{"compound": "Fe2PuCl8", "space_group": "C2/m", "method": "HSE06 hybrid DFT", "calculated band gap [eV]": 0.63}
{"compound": "Ti₆Pd₅Sn", "space_group": "Cmmm", "method": "r2SCAN meta-GGA", "absolute local spin moment on Ti including SOC [μB]": 0.71}
{"compound": "MoSi2-type Ti₂Pd", "method": "r2SCAN meta-GGA", "R at λ = 450 nm [%]": 58, "R at λ = 550 nm [%]": 61, "R at λ = 633 nm [%]": 62, "R at λ = 650 nm [%]": 61}
{"compound": "C₂₂H₂₈MnN₆O₁₀S₂", "space_group": "P-1", "method": "r2SCAN+rVV10", "average manganese spin moment with its induced spin polarisation included [μB]": 5}
{"compound": "La₈CoAu₂", "space_group": "C2/m", "method": "r2SCAN meta-GGA", "mean atomic volume [Å3/atom]": 32.6}
{"compound": "ZrNbIn₂", "space_group": "P4/mmm", "method": "r2SCAN meta-GGA", "Im ε_inter at ħω = 0.5 eV": 52, "Im ε_inter at ħω = 0.75 eV": 51, "Im ε_inter at ħω = 1 eV": 28, "Im ε_inter at ħω = 1.25 eV": 21, "Im ε_inter at ħω = 1.5 eV": 17, "Im ε_inter at ħω = 2 eV": 16}
{"compound": "Sc₂NiRh", "space_group": "Fm-3m", "method": "r2SCAN meta-GGA", "remark": "metallic, and in good metals electrons carry most of the heat", "bulk modulus divided by modulus of rigidity": 3.17, "longitudinal acoustic velocity [km/s]": 5.39, "shear-wave speed c_s [km/s]": 2.54, "average sound speed v_avg [km/s]": 2.86, "Debye temperature T_D [K]": 337, "amorphous limit of the lattice thermal conductivity [W m⁻¹ K⁻¹]": 0.91}
{"compound": "Rb3GaSb2", "space_group": "Ibam", "method": "r2SCAN+rVV10", "elastic tensor component C44 [GPa]": 6.8, "elastic tensor component C55 [GPa]": 8.9, "elastic tensor component C66 [GPa]": 8.7}